crystal	system	functional	remark	result
porous OSG low-k dielectric (SiCOH) with Si:CH3 = 3:2 (represented by Si₂₇C₁₈O₄₅H₅₄)	reaction Si-CH3 + HCl → Si-Cl + CH4 of one molecule with one Si-CH3 bond, before the molecule arrives at one representative 1.83 Å Si–C bond, attacked Si coordinated by 3 O and 1 C, leaving C by 3 H and 1 Si at 110°, 111° and 111° to that bond	r2SCAN+rVV10	the glass is a bond-switching model	Bader charge on the attacked Si atom 3.16 e; net Bader charge on the departing C -0.76 e
GeI₄ adsorbed on silanol-terminated α-cristobalite SiO₂(101), 4.9 single (non-geminal) silanols per nm²	coverage 0.61 × 10¹⁴ cm⁻², molecular state	rev-vdW-DF2//r2SCAN+rVV10	the same calculation in r2SCAN+rVV10 missed its lab check	adsorption energy E_ads (negative = exothermic) -0.57 eV